Calculated properties

When amorphous Al65Hf19Ti16 oxide is calculated with r2SCAN+rVV10 (remark: a learned potential made the glass), the clamped-ion relative permittivity is 3.57 and the static dielectric constant is 13.5. When amorphous Si oxynitride with 35% N is calculated with r2SCAN+rVV10 (remark: a learned potential made the glass), the clamped-ion relative permittivity is 2.81 and the static dielectric constant is 5.61. We ran r2SCAN+rVV10 on a-Si-Zr-Al-O-N (cation ratio Si:Zr:Al = 56:24:20, N/(N+O) = 0.5) (remark: a learned potential made the glass) and found that its clamped-ion relative permittivity is 4.04 and its static dielectric constant is 11.9. We ran r2SCAN+rVV10 on a-Zn0.4Ga0.3Sn0.3Ox (remark: a learned potential made the glass) and found that its clamped-ion relative permittivity is 4.01 and its static dielectric constant is 13.8. When a-Zn0.57Mg0.2Ga0.14Al0.09Ox is calculated with r2SCAN+rVV10 (remark: a learned potential made the glass), the clamped-ion relative permittivity is 3.61 and the static dielectric constant is 12.2. When amorphous B52Si35Ca13 oxide is calculated with r2SCAN+rVV10 (remark: a learned potential made the glass; the cells have voids), the clamped-ion relative permittivity is 2.24 and the static dielectric constant is 4.81. We ran r2SCAN+rVV10 on a-SiAlOx (Si:Al = 80:20) (remark: a learned potential made the glass) and found that its clamped-ion relative permittivity is 2.23 and its static dielectric constant is 4.37. When a-Hf0.39Al0.21La0.2Ti0.2Ox is calculated with r2SCAN+rVV10 (remark: a learned potential made the glass), the clamped-ion relative permittivity is 4.22 and the static dielectric constant is 18.2. We ran r2SCAN+rVV10 on amorphous silicon-sulfur (50 at.% Si and 50 at.% S) (remark: a learned potential made the glass) and found that its clamped-ion relative permittivity is 5.47 and its static dielectric constant is 7.45. We ran r2SCAN+rVV10 on a-Ti0.75Bi0.25Ox (remark: a learned potential made the glass) and found that its clamped-ion relative permittivity is 5.61 and its static dielectric constant is 40.3. When amorphous Ge23Sb23Se54 is calculated with r2SCAN+rVV10 (remark: a learned potential made the glass), the clamped-ion relative permittivity is 10.5 and the static dielectric constant is 22.3. When a-HfTeOx (Hf:Te = 70:30) is calculated with r2SCAN+rVV10 (remark: a learned potential made the glass), the clamped-ion relative permittivity is 4.34 and the static dielectric constant is 19.0.